Simulation summary

harmonic transition-state theory on RPBE//rev-vdW-DF2 gives the reaction Ru(C6H6)* → Ru(cyclo[CCHCHCHCHCH])* + H* on Ru(0001) a log10 of the forward rate constant in s⁻¹ at 200 °C of -1.3, a log10 of the forward rate constant in s⁻¹ at 300 °C of 1.1, a log10 of the forward rate constant in s⁻¹ at 400 °C of 2.8 and a base-10 logarithm of the per-site reverse rate constant in s⁻¹ at 300 °C and unit coverages of 6.2.

harmonic transition-state theory on r2SCAN+rVV10//rev-vdW-DF2 predicts that the dissociation step *CCHCHCC → *CHCC + *CHC on the (111) facet of Mo (remark: the same calculation in rev-vdW-DF2 missed its lab check on barriers; a much lower path may exist) has a log10 of the forward rate constant in s⁻¹ at 200 °C of 2.6, a log10 of the forward rate constant in s⁻¹ at 300 °C of 4.6, a log10 of the forward rate constant in s⁻¹ at 400 °C of 6.0 and a base-10 logarithm of the per-site reverse rate constant in s⁻¹ at 300 °C and unit coverages of -1.9.